First-principles data

[DFT-r2SCAN] La2Ni3Ge (P-6m2), +1% biaxial strain in the (0001) plane, other dimensions held: electronic DOS in a window of about ±0.2 eV centered on the Fermi energy = 0.662 states/eV per atom, energy difference ΔE with respect to the unstrained lattice = 2.988 meV per atom, half-trace of the in-plane stress tensor (compression negative) = 2.280 GPa
[DFT-PBEsol] Nb₂CN (P3m1): electronic DOS in a window of about ±0.2 eV centered on the Fermi energy = 0.686 states/eV per atom
[DFT-PBEsol] intermetallic ZrNbWPd (Immm), uniaxial strain ε = +1% along [010]: electronic DOS in a window of about ±0.2 eV centered on the Fermi energy = 0.790 states/eV per atom, energy difference ΔE with respect to the unstrained lattice = 0.923 meV per atom, uniaxial normal stress (compression negative) = 1.624 GPa
[DFT-PBEsol] intermetallic VNi₆In (P4/mmm): electronic DOS in a window of about ±0.2 eV centered on the Fermi energy = 0.331 states/eV per atom, shear modulus (VRH average) = 99.73 GPa, Hill-averaged Young's modulus = 257.7 GPa, C11 = 301.7 GPa, C12 = 161.1 GPa, C13 = 160.2 GPa
[SCAN] Si₂Ge₃C (Imm2), (001) biaxial strain, ε = -0.5%: electronic DOS in a window of about ±0.2 eV centered on the Fermi energy = 0.028 states/eV per atom
[vdW-DF3-opt2] NbNi2Si3 (P-4m2): electronic DOS in a window of about ±0.2 eV centered on the Fermi energy = 0.539 states/eV per atom
[OFR2] Ti3Al5 (Fmm2): electronic DOS in a window of about ±0.2 eV centered on the Fermi energy = 0.911 states/eV per atom
[r2SCAN+rVV10] HfZrSe2Te2 (C2/m), -1.6% biaxial strain in the (100) plane: electronic DOS in a window of about ±0.2 eV centered on the Fermi energy = 0.125 states/eV per atom, energy difference ΔE with respect to the unstrained lattice = 5.116 meV per atom, half-trace of the in-plane stress tensor (compression negative) = -1.783 GPa
[DFT (LDA)] orthorhombic WP, uniaxial strain ε = +2% along [100]: electronic DOS in a window of about ±0.2 eV centered on the Fermi energy = 0.446 states/eV per atom
[LAK] intermetallic YNi₂Ga (P6₃/mmc): electronic DOS in a window of about ±0.2 eV centered on the Fermi energy = 0.570 states/eV per atom
[DFT-r2SCAN] intermetallic NbVAu₈ (Cmmm): electronic DOS in a window of about ±0.2 eV centered on the Fermi energy = 0.411 states/eV per atom, spin polarization near EF = -20.75 %, largest single-site spin moment (m_max) = 1.776 μ_B
[optB88-vdW] intermetallic W₂PtPd₃ (Pmm2): electronic DOS in a window of about ±0.2 eV centered on the Fermi energy = 0.600 states/eV per atom
[DFT-HSE06] rutile-type IrO₂, (110) biaxial strain, ε = -3.6%: electronic DOS in a window of about ±0.2 eV centered on the Fermi energy = 0.307 states/eV per atom
[DFT-HSE06] hafnium titanium silicide HfTiSi (P4/nmm): electronic DOS in a window of about ±0.2 eV centered on the Fermi energy = 0.655 states/eV per atom
[r2SCAN+D3(BJ)-ATM] Lu₂TeS (R3m): electronic DOS in a window of about ±0.2 eV centered on the Fermi energy = 0.145 states/eV per atom
[DFT-r2SCAN] intermetallic La₂InGa (Fm3̄m): electronic DOS in a window of about ±0.2 eV centered on the Fermi energy = 0.466 states/eV per atom, mean magnitude of the group velocity on the Fermi surface = 4.397 10⁵ m/s, ħω_p (directional average) = 3.430 eV, ρ × λ (directional average) = 28.46 10⁻¹⁶ Ω m²
[DFT-PBEsol] zirconium indium tin nitride Zr₄InSnN₂ (P6̄m2): electronic DOS in a window of about ±0.2 eV centered on the Fermi energy = 0.432 states/eV per atom, shear modulus (VRH average) = 83.43 GPa, Hill-averaged Young's modulus = 211.1 GPa, C11 = 249.1 GPa, C12 = 89.79 GPa, C13 = 103.7 GPa
[SCAN+rVV10] lanthanum yttrium oxide La₃YO (Pm3̄m), under 2 GPa pressure: electronic DOS in a window of about ±0.2 eV centered on the Fermi energy = 0.738 states/eV per atom
[rSCAN] Mg3Y2Sc (P4/mmm): electronic DOS in a window of about ±0.2 eV centered on the Fermi energy = 1.173 states/eV per atom
[WC] intermetallic PdIn (Pnma): electronic DOS in a window of about ±0.2 eV centered on the Fermi energy = 0.404 states/eV per atom
[DFT-PBEsol] intermetallic Sr₂LaNi (P4mm): electronic DOS in a window of about ±0.2 eV centered on the Fermi energy = 1.044 states/eV per atom, mean magnitude of the group velocity on the Fermi surface = 2.372 10⁵ m/s, shear modulus (VRH average) = 10.36 GPa, Hill-averaged Young's modulus = 27.39 GPa, C11 = 64.52 GPa, C12 = 7.29 GPa
[OFR2] intermetallic ScRhCuZn (F4̄3m): electronic DOS in a window of about ±0.2 eV centered on the Fermi energy = 0.566 states/eV per atom, mean magnitude of the group velocity on the Fermi surface = 5.144 10⁵ m/s
[DFT (LDA)] intermetallic TaRh₂In (Fm3̄m): electronic DOS in a window of about ±0.2 eV centered on the Fermi energy = 1.081 states/eV per atom, mean magnitude of the group velocity on the Fermi surface = 2.333 10⁵ m/s
[DFT-HSE06] InAl₃N₂As₂ (P3m1), +1% biaxial (112̄0) strain at constant perpendicular cell length: electronic DOS in a window of about ±0.2 eV centered on the Fermi energy = 0.052 states/eV per atom